Calculated properties

hydroxylated (-111) face of monoclinic-phase ZrO₂ bearing 4.5 bridging OH groups per square nanometer, I atom (bonded to Si, and to Zr of the surface; accepting 2 H bonds from O) of intact adsorbed SiH2I2, θ = 0.75 nm⁻² / r²SCAN on r²SCAN+rVV10 geometries (remark: at best metastable, as a reacted form is lower; a bond of the surface opens) / atoms-in-molecules (AIM) charge on I in the ground state -0.58 e / final-state Bader charge of I, including the core-hole charge 0.07 e / adsorbate's uptake of Bader electrons in response to core ionisation (overstates the charge transfer) 0.22
TaN (space group P-6m2), I migration by the interstitial mechanism, at rest I takes a site of N and pushes that atom out, at the highest saddle for diffusion in three dimensions, I next to 2 N and 3 Ta, host N displaced off the lattice sites / r²SCAN / Bader charge on I 0.35 e / QTAIM atomic basin volume of I 16.0 Å^3
clean (010) face of orthorhombic NiSi (Pnma, shortest axis b), I atom (bonded to Si, and to Ni of the surface) of intact adsorbed SiI4, θ = 0.89 nm⁻² / r²SCAN on r²SCAN+rVV10 geometries (remark: the thin slab distorts; the surface is metastable, as it has a lower form; partly dissociated, with a bond stretched by over 18%; at best metastable, as a reacted form is lower) / atoms-in-molecules (AIM) charge on I in the ground state -0.33 e / final-state Bader charge of I, including the core-hole charge 0.04 e / adsorbate's uptake of Bader electrons in response to core ionisation (overstates the charge transfer) 0.73